Simulation summary

Task: estimate the PBEsol ΔSCF on r²SCAN geometries result for a missing S atom next to a Ta dopant on a W site (v_S–Ta_W) in 2H-tungsten disulfide (space group P63/mmc) (2H polytype, at the measured lattice, charge -1, atom: Ta with 5 S at 2.41 to 2.44 Å and 2 W at 3.04 Å, part of the defect) (remark: such values missed their lab check, which had only other elements; the frozen core may make Ta's shifts 10 to 20% too large).
Answer: Ta 4f core-level binding energy shift relative to substitutional Ta on the W site in charge state -1 0.06 eV

Task: estimate the r²SCAN ΔSCF result for a Ta dopant on a Hf site next to a C dopant on an O site (Ta_Hf–C_O) in HZO (space group Pc) (polar orthorhombic phase, Hf and Zr in alternate (001) planes, charge -1, on the O site with 2 Hf at 2.12 to 2.24 Å and 2 Zr at 2.15 to 2.26 Å, atom: Ta with 1 C at 1.94 Å and 6 O at 2.00 to 2.29 Å, part of the defect) (remark: such values missed their lab check, which had only other elements; the frozen core may make Ta's shifts 10 to 20% too large).
Answer: Ta 4f core-level binding energy shift relative to substitutional Ta on the Hf site in charge state +1 -1.88 eV, Ta 4f BE shift due to initial-state effects, relative to the Ta-on-Hf defect at q = +1 -1.56 eV and core-hole screening contribution to the Ta 4f binding-energy shift with respect to substitutional Ta_Hf with charge +1 -0.32 eV